Computed values

Crystal; Space group; Functional; Remark; ΔEf [eV atom⁻¹]
Sr4As2BrI; R-3m, No. 166; r2SCAN+SOC; -; -1.83
Sr2PtAgN; P4/mmm; PET-OMAD-S (machine-learned potential); -; -0.52
TaHf3N4; P4/mmm, No. 123; optB88-vdW; -; -1.73
Sn2InMg9; P4/mmm, No. 123; GGA-PBEsol; -; -0.15
PtBa2H4; I4/mmm, No. 139; LAK; -; -0.77
In4AsP3; Pm-3m, No. 221; PET-OMAD-S (machine-learned potential); -; -0.02
CoNb3; Fm-3m, No. 225; HSE06 hybrid DFT; -; 0.20
AlIn2AgF6; Fm-3m, No. 225; r2SCAN meta-GGA; -; -2.51
Ti2NbAl3; P-3m1; HSE06 hybrid DFT; doubtful: it includes the strain energy of another functional's geometry; -0.31
Fe3Ru3Zr2HfSi3; Imm2, No. 44; TM; -; -0.66
RuMnTi2; Fm-3m, No. 225; GGA-PBEsol; -; -0.52
Cr2ZrSiC4; P3m1, No. 156; r2SCAN meta-GGA; -; 0.20
Mo2GeN; P63/mmc, No. 194; SevenNet-l3i5 (machine-learned potential); -; -0.22
Ni2SrAs2; P-3m1, No. 164; r2SCAN meta-GGA; -; -0.65
Pt4SeS3; I-42m; optB88-vdW; -; -0.42
InAl2GaAsBi3; Pm, No. 6; DFT-LDA; doubtful: it includes the strain energy of another functional's geometry; 0.00